Computed values

rhombohedral lanthanum yttrium oxide [R-3] by r2SCAN => static k value 19; vs experiment: LaYO3 (Pnma): static permittivity = 29 (film, La2O3 and Y2O3 combined 1:1)
FrRbAg2Te2 [P-3m1], at 4.5 GPa by PBEsol (remark: without LO-TO splitting) => highest phonon wavenumber at q = 0 (without LO–TO splitting) 168 1/cm